First-principles data

According to DFT-r2SCAN, $\mathrm{B_{Si}}$–$\mathrm{Pt_{Si}}$ in c-elemental silicon (ground-state structure at each charge state q) has an algebraically smallest eigenvalue of P$_{ij}$, the elastic dipole tensor, in the -1 charge state with E$_{F}$ at the valence-band edge (positive if the crystal expands) of -17.7 eV, an intermediate principal double-force moment of the defect (elastic dipole, positive = expansive), charge -1, Fermi level at the top of the valence band of -17.7 eV and a highest elastic dipole principal value for the defect with charge -1, Fermi level at the top of the valence band (expansion positive) of -3.6 eV. According to RPBE on rescaled r2SCAN geometries, an isolated 3.11 nm thick (111) slab of Ir (iridium) [Fm$\bar{3}$m, no. 225] (14-atomic-layer slab, ordered F adsorption on the top side at a coverage of 7.8 × 10¹⁴ atoms/cm², conduction along [10$\bar{1}$] at 300 K) (remark: not checked against measurements) has a ballistic conductance per unit width for a Fermi level shift of -0.2 eV of 58.3 G₀/nm, a ballistic conductance per unit width for a Fermi level shift of -0.1 eV of 58.2 G₀/nm, a ballistic conductance per unit width for a Fermi level shift of +0.1 eV of 58.6 G₀/nm and a ballistic conductance per unit width for a Fermi level shift of +0.2 eV of 57.4 G₀/nm. At the DFT-PBEsol level, the band of the O-H stretch of OH bonded to Si (2 modes per cell) at the reacting site after the step O-H* + O-MoOCl3* → (O)2MoOCl2* + HCl (earlier: MoOCl4 binds at O-H and loses Cl as HCl) on amorphous SiO$_{2}$ surface model (OH coverage = 4.1 nm⁻²) (1.5 nm² supercell) (remark: one small patch, and a learned potential made the glass; another conformer than in r2SCAN+rVV10; the product may have lower forms) shows a ⟨d⟩ of the stretching bonds of 0.970 angstrom. At the PBEsol on r2SCAN geometries level, zirconium diffusion via vacancies in RuAl (ruthenium monoaluminide) [Pm$\bar{3}$m, no. 221] (Zr substituting for Ru together with an Ru vacancy as the initial state, whose lowest-energy solute-vacancy complex places Zr on an Al site) (remark: not checked against measurements; the host rearranges differently round the pair and the lone vacancy) shows a vacancy–solute binding energy, positive for attraction of 0.40 eV. At the DFT-PBEsol level, $\mathrm{Sn_{Pt}}$–$\mathrm{V_{Pt}}$ in face-centered cubic platinum (at the global minimum of its migration energy profile) (remark: this method missed its lab check) shows a relaxation volume ΔV$_{rel}$ of -2.7 Å^3. According to HSE06 on r2SCAN geometries, an O atom (bonded to 1 In and 2 Ga at 1.79 to 2.18 Å) in amorphous In-Ga mixed oxide with a molar In-to-Ga ratio of 1:1 (quenched structure 5, no defects) (remark: such values missed their lab check; a learned potential made the glass) has an electric quadrupole coupling constant C_Q of the O-17 nucleus of 5.32 MHz. At the r2SCAN with a full core hole level, an O atom (neighbours Zn at 2.06 Å (which has 5 O), In at 2.15 Å (5 O), In at 2.24 Å (6 O), In at 2.40 Å (5 O); 3.84 Å from the defect) at an O vacancy (charge 0; the missing O was bonded to 4 In; nearest metals In at 1.8 Å, In at 2.0 Å, In at 2.8 Å, In at 2.8 Å and In at 3.7 Å) in amorphous In-Zn mixed oxide with a molar In-to-Zn ratio of 5:1 (spectral broadening 1 eV, measured ZnO peak used as the energy calibration standard) (remark: not checked against measurements; a learned potential made the glass; the structure isn't a minimum in HSE06; it may ionize in a larger cell; includes a lasting rearrangement of the glass) shows a X-ray absorption cross-section σ at O K-edge peak 1 of 3 of 0.94 Mb, an O K-edge absorption cross section at the 2nd of 3 peaks of 0.87 Mb and a maximum cross-section of the 3rd of 3 peaks in the O K-edge absorption spectrum of 0.78 Mb. At the r2SCAN + defect scattering theory level, an additional atom of cobalt in NiSi$_{2}$ (nickel disilicide) [Fm$\bar{3}$m, no. 225] (on a Ni site, having kicked out the Ni atom) (remark: not checked against measurements; the real crystal may never be dilute in its defects; less reliable, as a host atom has left its site) shows a residual resistivity per atomic percent in the dilute limit of 12.7 μΩ cm per at.%. According to optB86b-vdW on r2SCAN geometries, iron diffusion via vacancies in AlSc [Pm$\bar{3}$m, no. 221] (Al-site substitutional–vacancy pair, vacancy also on the Al site) has a magnetic moment of the iron atom in the minimum-energy configuration of 0 Bohr magnetons. At the DFT-r2SCAN level, 1.5×10²¹ cm⁻³ Tl-doped Si$_{3}$Ge (P-4m2 host, Ge-site dopant fraction 12.5%) (chemically ordered alloy, periodic neutral impurities, r2SCAN lattice of the undoped host, spin-orbit coupling neglected) (remark: not checked against measurements) shows an Ω$_{cell}$ × rms hole–dopant matrix element M$_{kk}$′ for k and k′ 0.81 Å⁻¹ apart at 0.34 eV from the band edge of 160 eV Å³. According to r2SCAN on r2SCAN+rVV10 geometries, a C atom (bonded to 3 H and C) of intact adsorbed HNEtMe on clean Mo(110) surface (adsorbed at a surface density of 0.89 × 10¹⁴ per cm²) has a net Bader charge of the carbon atom in the ground state of 0.02 e, a final-state Bader charge of C, including the core-hole charge of -1.12 e and a ΔN$_{Bader}$ of the adsorbate (core-hole state minus ground state, overestimates charge transfer) of 0.37. At the r2SCAN+rVV10//rev-vdW-DF2 level, SiH$_{3}$N(CH$_{3}$)$_{2}$* dissociation into SiH$_{2}$N(CH$_{3}$)$_{2}$* and H* on the Si-terminated (112) surface of tetragonal WSi$_{2}$ with 6.4 preadsorbed Br atoms per nm² (1.24 nm² surface supercell) (remark: the same calculation in rev-vdW-DF2 missed its lab check on clean surfaces' barriers; the layer has a lower arrangement that the search missed; the surface itself rearranges; the layer rearranges into a higher form than its reference, and a lower one may exist; DFT didn't follow the whole path; it binds differently on the clean surface) shows a change in transition-state energy from the clean surface, with both energies relative to the gas of 1.51 eV. According to r2SCAN+rVV10, a suspended 12-cation-layer-thick TiO$_{2}$ membrane cut parallel to the (110) plane of anatase (I41/amd) (H$_{2}$O coverage of 3 per 25 Å² on each side) (remark: not checked against measurements; some molecules are loosely bound and turn easily; sensitive to the arrangement of H) has an effective coordination number (ECN) in cation layer 1, counting from the face with higher E$_{vac}$ of 5.4, an effective coordination number (ECN) in cation layer 2, counting from the face with higher E$_{vac}$ of 5.9, an effective coordination number (ECN) in cation layer 3, counting from the face with higher E$_{vac}$ of 6.0, an effective coordination number (ECN) in cation layer 4, counting from the face with higher E$_{vac}$ of 6.0, an effective coordination number (ECN) in cation layer 5, counting from the face with higher E$_{vac}$ of 6.0 and an effective coordination number (ECN) in cation layer 6, counting from the face with higher E$_{vac}$ of 6.0. According to PW6B95-D3(BJ)//ωB97X-D3(BJ), the product-side complex on the gas-phase ligand-exchange pathway from In(CH$_{3}$)$_{2}$F + Al(CH$_{3}$)$_{3}$ to In(CH$_{3}$)$_{3}$ + Al(CH$_{3}$)$_{2}$F (singlet spin state) (remark: not checked against measurements) has an enthalpy minus the summed enthalpies of the isolated reactants, all at 298 K of -160.1 kJ mol⁻¹. According to DFT-r2SCAN, Ti_i in amorphous Si$_{4}$O$_{5}$N$_{2}$ (charge state q = +3, lowest-energy site per supercell, averaged over supercells) (remark: a learned potential made the glass) has a Bader effective charge of Ti, positive for electron loss of 1.90 e and a net spin moment of 1 Bohr magnetons. According to DFT-r2SCAN, $\mathrm{La_{Hf}}$–$\mathrm{Y_{Hf}}$ in HfO$_{2}$ (hafnium(IV) oxide) [Pca2$_{1}$, no. 29] (ground-state structure at each charge state q) (remark: the pair may not be bound; its two charges lie on unlike sites or axes; not checked against measurements) has a (0/2−) defect level above the top of the valence band of 0.28 eV, a pressure derivative of the (0/-2) level position above the valence-band maximum of 7 meV/GPa and a pressure coefficient of E$_{C}$ − ε(0/-2) of 4 meV/GPa. At the LAK on r2SCAN geometries level, a Ga atom (bonded to 5 O; 3.17 Å from the defect) at interstitial H (charge -1; as H on metal; nearest metals Ga at 1.5 Å, Zn at 2.2 Å, Ga at 2.7 Å, Ga at 3.2 Å and Zn at 3.7 Å) in amorphous Ga-Zn mixed oxide with a molar Ga-to-Zn ratio of 2:1 (remark: such values missed their lab check; a learned potential made the glass; usually not the lowest form at this charge) shows a ⁷¹Ga QCC (C_Q) of -14.6 MHz. At the DFT-HSE06 level, $\mathrm{Nb_{Si}}$ in 4H-carborundum (4H polytype, charge 0, spin 1/2, on the quasi-cubic site of Si, about C1 symmetry, nucleus: Si with 4 C at 1.86 to 1.91 Å, 3.03 Å from the atom with the most spin) (remark: not fully relaxed) shows a site spin magnetisation (Voronoi-cell integration) of 0.015 electrons, a s-orbital spin population in the atom's PAW sphere of 0.006 electrons, a PAW-sphere p spin population of the atom of 0.004 electrons and a d-orbital spin population in the atom's PAW sphere of 0.003 electrons. At the DFT-PBEsol level, VSi$_{2}$ (vanadium disilicide) [P6$_{2}$22, no. 180] (C40 structure, uniaxial tension along [2$\bar{1}$$\bar{1}$0], all other stress components relaxed) shows a Cauchy stress at 1% tensile strain of 3.62 GPa, a Cauchy stress at 2.5% tensile strain of 8.53 GPa, a Cauchy stress at 5% tensile strain of 15.5 GPa, a Cauchy stress at 7.5% tensile strain of 21.0 GPa, a Cauchy stress at 10% tensile strain of 25.2 GPa and a Cauchy stress at 12.5% tensile strain of 28.3 GPa. According to PBE0-D3(BJ)/SMD//B3LYP-D4, aqueous-phase Ge–O bond scission by F⁻ in the Ge(OH)F$_{2}$-OSiH$_{3}$ model cluster for the oxide of SiGe (associative attack at 1 molar etchant, with 3 more water molecules included explicitly) (remark: this method missed its lab check) has a G$_{rel}$ of the 4th intermediate (adduct, 25 °C, separated reactants as reference) of -13.1 kJ mol⁻¹, a relative free energy ΔG of the Ge–O bond-breaking transition state TS5 at 25 °C (separated reactants taken as zero) of -4.0 kJ mol⁻¹ and a Gibbs free energy change from the separated reactants to the product complex at 25 °C of -27.3 kJ mol⁻¹. According to DD-PBE0 on HSE06 geometries, $\mathrm{C_{O}}$–$\mathrm{Hf_{Zr}}$ in monoclinic zirconium(IV) oxide [P2$_{1}$/c, no. 14] (charge +1, spin 1/2, on the O site with 3 Zr at a mean 2.09 Å, about C1 symmetry, nucleus: O with 2 Zr at 2.06 to 2.11 Å and 1 Hf at 2.08 Å, 2.77 Å from the atom with the most spin) has a ¹⁷O isotropic hyperfine coupling constant of -10.9 MHz, a uniaxial hyperfine constant b of the oxygen-17 nucleus (A∥ = a + 2b) of -4.01 MHz, a nuclear quadrupole coupling constant of ¹⁷O of -0.87 MHz and a site spin magnetisation (Voronoi-cell integration) of 0.026 electrons. According to LAK on r2SCAN geometries, an O atom (bonded to 1 In, 1 Ga and 2 Zn; 2.98 Å from the defect) at an O vacancy (charge 0; the missing O was bonded to 4 Zn; nearest metals Zn at 1.6 Å, Zn at 1.6 Å, Zn at 1.7 Å, Zn at 2.1 Å and Ga at 3.5 Å) in a-In–Ga–Zn–O with cation ratio In:Ga:Zn = 5:1:6 (remark: such values missed their lab check; a learned potential made the glass) has an electric quadrupole coupling constant C_Q of the O-17 nucleus of 1.99 MHz. At the HSE06 on r2SCAN+rVV10 geometries level, monoclinic (P21/c) Hf0.5Zr0.5O2 with Pr on 18.8% of the cation sites and compensating vacancies on 4.69% of the O sites (stress-free, one quasi-random Hf13Zr13Pr6O61 cell) (remark: not checked against measurements; the polar phase is strongly distorted; the monoclinic phase is strongly distorted; 4f levels left out) shows an offset of the highest occupied level from that of the polar Pca2_1 phase, aligned at the anions of 0.02 eV and a ΔE$_{C}$ relative to the polar Pca21 phase (aligned at the anions) of 0.04 eV. At the r2SCAN on HSE06 geometries level, $\mathrm{Ga_{Ge}}$–$\mathrm{N_{Ge}}$ in germanium-I (at the measured lattice, charge -1, spin 1/2, about C3v symmetry, nucleus: Ga with 1 N at 2.14 Å and 3 Ge at 2.48 Å, part of the defect, 3.4 Å from the atom with the most spin) (remark: the cell is far too small for this state; sensitive to the k-mesh) shows a site spin magnetisation (Voronoi-cell integration) of 0.022 electrons. According to r2SCAN+rVV10 on rev-vdW-DF2 geometries, an ordered monolayer of the carboxylic acid C13H26O2 (R-COOH → RCOO* + ½ H2, R = dodecyl) on bare Ni(111) (4.81 molecules per nm², 1 per cell) (remark: not checked against measurements) has a SAM formation energy per molecule vs the unfunctionalized surface and gas-phase precursor (negative if exothermic) of -2.13 eV and a bare-substrate work function of 5.02 eV. At the DFT-r2SCAN level, an O atom (bonded to 3 In at 2.06 to 2.14 Å) (the higher in coupling of 2 such) in am-In$_{2}$O$_{3}$ (quenched structure 6, no defects) (remark: such values missed their lab check; a learned potential made the glass) shows an electric quadrupole coupling constant C_Q of the O-17 nucleus of 5.15 MHz and an EFG asymmetry parameter η of 0.66. According to RPBE on rescaled r2SCAN geometries, one Cl atom captured by the C monovacancy in NbC (columbium carbide) [Fm$\bar{3}$m, no. 225] (Cl coordination: 6 Nb + 12 C, vacancy E$_{f}$ included, Cl ref.: HCl with H$_{2}$ evolved, C ref.: pure element) (remark: not checked against measurements; the defect's cell may have distorted, which slightly raises its energy) has a solution energy without ZPE correction of 3.42 eV and a ZPE-corrected solution energy (ZPE from r2SCAN) of 3.43 eV. At the rev-vdW-DF2 level, the reaction Rh(MeCp)(chd)* → Rh(cyclo[CH2CHCHCHCHCH])(MeCp)* + H* on Rh(111) precovered with 7.6 O per nm² (1.57 nm² cell, chd: 1,3-cyclohexadiene) (remark: this method missed its lab check on clean surfaces' barriers; the layer has a lower arrangement that the search missed; the layer rearranges into a higher form than its reference, and a lower one may exist; the search may have missed a lower arrangement of the layer; it binds differently on the clean surface) shows a change in transition-state energy from the clean surface, with both energies relative to the gas of 0.09 eV. At the LAK ΔSCF on r2SCAN geometries level, an O atom (neighbours Ga at 1.82 Å (which has 4 O), In at 2.16 Å (5 O), In at 2.19 Å (6 O); 3.47 Å from the defect) at an O vacancy with one H 2.3 Å away (charge +1; as H on metal; the missing O was bonded to 1 In, 1 Ga and 1 Zn; the metals nearest to the vacant site are In at 2.1 Å, Zn at 2.4 Å, Ga at 3.3 Å, In at 3.5 Å and Zn at 3.7 Å) in amorphous InGaZnO4 of low density (5.24 g/cm³) (remark: not checked against measurements; a learned potential made the glass; includes a lasting rearrangement of the glass; without the cell's charged background, about 0.2 eV higher per unit of positive charge) shows an E$_{B}$(O 1s) − ⟨E$_{B}$(O 1s, defect-free film)⟩ of -0.35 eV. At the ωB97X-D3(BJ) level, the gas-phase oxidative addition Ir(MeCp) + CH3CH2I → Ir(C2H5)(MeCp)I shows a Hirshfeld partial charge on Ir in the reaction product of 0.14 e. At the LC-ωPBE-D3(BJ)/SMD//B3LYP-D4 level, H$_{3}$O⁺-assisted cleavage of the Si–N bond by HF in water for the SiF$_{3}$-N(CH$_{3}$)SiH$_{3}$ cluster model of SiCN (3 extra explicit H2O, [preassociated etchant] = 1 M, associative mechanism) (remark: this method missed its lab check; no saddle was found, so a constrained structure stands in for it) shows a Gibbs free energy of TS3 (Si-N bond cleavage) relative to the separated reactants at 25 °C of 15.4 kJ mol⁻¹. At the G0W0@ωB97X-D3(BJ)//ωB97X-D3(BJ) level, gaseous GeCl3(OH) (name: trichloro(hydroxy)germane) (remark: not checked against measurements) shows a vertical ionization energy from occupied level 11 (counted from the HOMO, degenerate levels as one) of 25.5 eV, a vertical ionization energy from occupied level 12 (counted from the HOMO, degenerate levels as one) of 26.7 eV and a vertical ionization energy from occupied level 13 (counted from the HOMO, degenerate levels as one) of 32.0 eV.